First-principles data

We ran r2SCAN+rVV10 on an isolated Cu adatom on Co(0001) with 25% Pt in the top layer (remark: not checked against measurements; the added element's arrangement is assumed) and found that its hopping barrier along the easiest diffusion direction is 0.203 eV. When an isolated Ru adatom on Mo(110) with 25% Mn in the top layer is calculated with RPBE (remark: not checked against measurements; the added element's arrangement is assumed), the hopping barrier along the easiest diffusion direction is 0.649 eV.